Calculated properties

Within r2SCAN meta-GGA, GaRuO4 [No. 14] is found to have a √⟨u²⟩ per Cartesian component for Ga at 0 K of 0.037 Å, a √⟨u²⟩ per Cartesian component for Ru at 0 K of 0.029 Å and a √⟨u²⟩ per Cartesian component for O at 0 K of 0.052 Å.
Mg2SnS4 [No. 62] was studied in r2SCAN meta-GGA, where its √⟨u²⟩ per Cartesian component for Mg at 0 K equals 0.062 Å, its √⟨u²⟩ per Cartesian component for Sn at 0 K equals 0.038 Å and its √⟨u²⟩ per Cartesian component for S at 0 K equals 0.053 Å.
SbF5 [C2/c] was studied in r2SCAN+rVV10, where its √⟨u²⟩ per Cartesian component for Sb at 0 K equals 0.038 Å and its √⟨u²⟩ per Cartesian component for F at 0 K equals 0.069 Å.
BaAg2ZnF8 [P-1] was studied in r2SCAN meta-GGA, where its √⟨u²⟩ per Cartesian component for Ag at 0 K equals 0.042 Å, its √⟨u²⟩ per Cartesian component for Ba at 0 K equals 0.040 Å, its √⟨u²⟩ per Cartesian component for Zn at 0 K equals 0.044 Å and its √⟨u²⟩ per Cartesian component for F at 0 K equals 0.069 Å.
K4Na2TeO6 [No. 14] was studied in r2SCAN meta-GGA, where its √⟨u²⟩ per Cartesian component for K at 0 K equals 0.060 Å, its √⟨u²⟩ per Cartesian component for Na at 0 K equals 0.069 Å, its √⟨u²⟩ per Cartesian component for Te at 0 K equals 0.031 Å and its √⟨u²⟩ per Cartesian component for O at 0 K equals 0.060 Å.
BiSb3Te6 [No. 166] was studied in r2SCAN+rVV10, where its √⟨u²⟩ per Cartesian component for Bi at 0 K equals 0.039 Å, its √⟨u²⟩ per Cartesian component for Sb at 0 K equals 0.045 Å and its √⟨u²⟩ per Cartesian component for Te at 0 K equals 0.042 Å.
Sr2Al2SiO7 [No. 4] was studied in r2SCAN meta-GGA, where its √⟨u²⟩ per Cartesian component for Sr at 0 K equals 0.040 Å, its √⟨u²⟩ per Cartesian component for Al at 0 K equals 0.043 Å, its √⟨u²⟩ per Cartesian component for Si at 0 K equals 0.041 Å and its √⟨u²⟩ per Cartesian component for O at 0 K equals 0.057 Å.
Within r2SCAN meta-GGA, Pm2O3 [Ia-3] is found to have a √⟨u²⟩ per Cartesian component for Pm at 0 K of 0.031 Å and a √⟨u²⟩ per Cartesian component for O at 0 K of 0.056 Å.
Within r2SCAN meta-GGA, potassium yttrium pyrophosphate [No. 14] is found to have a √⟨u²⟩ per Cartesian component for K at 0 K of 0.072 Å, a √⟨u²⟩ per Cartesian component for Y at 0 K of 0.038 Å, a √⟨u²⟩ per Cartesian component for P at 0 K of 0.044 Å and a √⟨u²⟩ per Cartesian component for O at 0 K of 0.066 Å.
Within r2SCAN meta-GGA, Gd(SO4)Cl [No. 14] is found to have a √⟨u²⟩ per Cartesian component for Gd at 0 K of 0.034 Å, a √⟨u²⟩ per Cartesian component for S at 0 K of 0.040 Å, a √⟨u²⟩ per Cartesian component for Cl at 0 K of 0.058 Å and a √⟨u²⟩ per Cartesian component for O at 0 K of 0.062 Å.
Rb2AgNbS4 [No. 70] was studied in r2SCAN+rVV10, where its √⟨u²⟩ per Cartesian component for Rb at 0 K equals 0.060 Å, its √⟨u²⟩ per Cartesian component for Ag at 0 K equals 0.054 Å, its √⟨u²⟩ per Cartesian component for Nb at 0 K equals 0.041 Å and its √⟨u²⟩ per Cartesian component for S at 0 K equals 0.061 Å.
Within r2SCAN meta-GGA, monoclinic praseodymium scandium borate is found to have a √⟨u²⟩ per Cartesian component for Pr at 0 K of 0.036 Å, a √⟨u²⟩ per Cartesian component for Sc at 0 K of 0.041 Å, a √⟨u²⟩ per Cartesian component for B at 0 K of 0.052 Å and a √⟨u²⟩ per Cartesian component for O at 0 K of 0.058 Å.
Within r2SCAN meta-GGA, Ba2PaO4 [No. 55] is found to have a √⟨u²⟩ per Cartesian component for Ba at 0 K of 0.036 Å, a √⟨u²⟩ per Cartesian component for Pa at 0 K of 0.028 Å and a √⟨u²⟩ per Cartesian component for O at 0 K of 0.063 Å.
CrSiF6·4H2O [No. 14] was studied in r2SCAN+U+rVV10, where its √⟨u²⟩ per Cartesian component for Cr at 0 K equals 0.050 Å, its √⟨u²⟩ per Cartesian component for H at 0 K equals 0.146 Å, its √⟨u²⟩ per Cartesian component for Si at 0 K equals 0.047 Å, its √⟨u²⟩ per Cartesian component for O at 0 K equals 0.073 Å and its √⟨u²⟩ per Cartesian component for F at 0 K equals 0.068 Å.
La2MgNbO6 [No. 14] was studied in r2SCAN meta-GGA, where its √⟨u²⟩ per Cartesian component for La at 0 K equals 0.034 Å, its √⟨u²⟩ per Cartesian component for Mg at 0 K equals 0.048 Å, its √⟨u²⟩ per Cartesian component for Nb at 0 K equals 0.032 Å and its √⟨u²⟩ per Cartesian component for O at 0 K equals 0.058 Å.
Within r2SCAN+U, Y2FeAlO6 [No. 14] is found to have a √⟨u²⟩ per Cartesian component for Y at 0 K of 0.035 Å, a √⟨u²⟩ per Cartesian component for Fe at 0 K of 0.037 Å, a √⟨u²⟩ per Cartesian component for Al at 0 K of 0.042 Å and a √⟨u²⟩ per Cartesian component for O at 0 K of 0.053 Å.
Ba2Ag2SeSF2 [No. 99] was studied in r2SCAN meta-GGA, where its √⟨u²⟩ per Cartesian component for Ag at 0 K equals 0.052 Å, its √⟨u²⟩ per Cartesian component for Ba at 0 K equals 0.038 Å, its √⟨u²⟩ per Cartesian component for Se at 0 K equals 0.045 Å, its √⟨u²⟩ per Cartesian component for S at 0 K equals 0.057 Å and its √⟨u²⟩ per Cartesian component for F at 0 K equals 0.065 Å.
Within r2SCAN meta-GGA, cubic zinc peroxide is found to have a √⟨u²⟩ per Cartesian component for Zn at 0 K of 0.041 Å and a √⟨u²⟩ per Cartesian component for O at 0 K of 0.054 Å.
La(CN2)F [No. 63] was studied in r2SCAN meta-GGA, where its √⟨u²⟩ per Cartesian component for La at 0 K equals 0.034 Å, its √⟨u²⟩ per Cartesian component for C at 0 K equals 0.056 Å, its √⟨u²⟩ per Cartesian component for N at 0 K equals 0.061 Å and its √⟨u²⟩ per Cartesian component for F at 0 K equals 0.067 Å.
Within r2SCAN meta-GGA, MnGaCr4S8 [F-43m] is found to have a √⟨u²⟩ per Cartesian component for Mn at 0 K of 0.046 Å, a √⟨u²⟩ per Cartesian component for Ga at 0 K of 0.042 Å, a √⟨u²⟩ per Cartesian component for Cr at 0 K of 0.042 Å and a √⟨u²⟩ per Cartesian component for S at 0 K of 0.049 Å.
Within r2SCAN meta-GGA, BaCu2V2O8 [I-42d] is found to have a √⟨u²⟩ per Cartesian component for Ba at 0 K of 0.039 Å, a √⟨u²⟩ per Cartesian component for Cu at 0 K of 0.042 Å, a √⟨u²⟩ per Cartesian component for V at 0 K of 0.039 Å and a √⟨u²⟩ per Cartesian component for O at 0 K of 0.060 Å.
Within r2SCAN meta-GGA, GeV4Se4S4 [F-43m] is found to have a √⟨u²⟩ per Cartesian component for Ge at 0 K of 0.039 Å, a √⟨u²⟩ per Cartesian component for V at 0 K of 0.044 Å, a √⟨u²⟩ per Cartesian component for Se at 0 K of 0.040 Å and a √⟨u²⟩ per Cartesian component for S at 0 K of 0.050 Å.
Within r2SCAN meta-GGA, filled skutterudite LaFe4P12 is found to have a √⟨u²⟩ per Cartesian component for La at 0 K of 0.034 Å, a √⟨u²⟩ per Cartesian component for Fe at 0 K of 0.034 Å and a √⟨u²⟩ per Cartesian component for P at 0 K of 0.043 Å.
CaNi2O3(O2) [No. 59] was studied in r2SCAN+U, where its √⟨u²⟩ per Cartesian component for Ca at 0 K equals 0.052 Å, its √⟨u²⟩ per Cartesian component for Ni at 0 K equals 0.038 Å and its √⟨u²⟩ per Cartesian component for O at 0 K equals 0.057 Å.
Na2Se2O7 [No. 2] was studied in r2SCAN meta-GGA, where its √⟨u²⟩ per Cartesian component for Na at 0 K equals 0.071 Å, its √⟨u²⟩ per Cartesian component for Se at 0 K equals 0.042 Å and its √⟨u²⟩ per Cartesian component for O at 0 K equals 0.068 Å.
Ba2AgSb [No. 225] was studied in r2SCAN+rVV10, where its √⟨u²⟩ per Cartesian component for Ba at 0 K equals 0.044 Å, its √⟨u²⟩ per Cartesian component for Ag at 0 K equals 0.057 Å and its √⟨u²⟩ per Cartesian component for Sb at 0 K equals 0.043 Å.
La6MoO12 [No. 148] was studied in r2SCAN meta-GGA, where its √⟨u²⟩ per Cartesian component for La at 0 K equals 0.033 Å, its √⟨u²⟩ per Cartesian component for Mo at 0 K equals 0.032 Å and its √⟨u²⟩ per Cartesian component for O at 0 K equals 0.060 Å.
Within r2SCAN meta-GGA, Cu4HfS4 [I-42m] is found to have a √⟨u²⟩ per Cartesian component for Cu at 0 K of 0.054 Å, a √⟨u²⟩ per Cartesian component for Hf at 0 K of 0.030 Å and a √⟨u²⟩ per Cartesian component for S at 0 K of 0.051 Å.
Within r2SCAN+rVV10, Ba2GaSnAs [No. 11] is found to have a √⟨u²⟩ per Cartesian component for Ba at 0 K of 0.043 Å, a √⟨u²⟩ per Cartesian component for Ga at 0 K of 0.048 Å, a √⟨u²⟩ per Cartesian component for Sn at 0 K of 0.044 Å and a √⟨u²⟩ per Cartesian component for As at 0 K of 0.046 Å.
Within r2SCAN meta-GGA, GdY3O6 [No. 5] is found to have a √⟨u²⟩ per Cartesian component for Gd at 0 K of 0.030 Å, a √⟨u²⟩ per Cartesian component for Y at 0 K of 0.034 Å and a √⟨u²⟩ per Cartesian component for O at 0 K of 0.055 Å.
Within r2SCAN meta-GGA, CaAuIn [Pnma] is found to have a √⟨u²⟩ per Cartesian component for Ca at 0 K of 0.055 Å, a √⟨u²⟩ per Cartesian component for Au at 0 K of 0.037 Å and a √⟨u²⟩ per Cartesian component for In at 0 K of 0.040 Å.
La3SiN4F [Pnma] was studied in r2SCAN meta-GGA, where its √⟨u²⟩ per Cartesian component for La at 0 K equals 0.033 Å, its √⟨u²⟩ per Cartesian component for Si at 0 K equals 0.040 Å, its √⟨u²⟩ per Cartesian component for N at 0 K equals 0.060 Å and its √⟨u²⟩ per Cartesian component for F at 0 K equals 0.069 Å.